Ni(C<sub>2</sub>H<sub>4</sub>)Cl on Al-terminated NiAl(100) by rev-vdW-DF2 => adsorbate C–C bond length 1.56 angstrom, r(Ni–Cl) within the adsorbate 2.34 angstrom